U2O2Te (I4/mmm): calculated and measured properties

Lattice constant a. Calculations give 3.878 Å with PBEsol. Experiment gives 3.96 Å (tetragonal).

Lattice constant c. Calculations give 12.15 Å with PBEsol. Experiment gives 12.564 Å (tetragonal).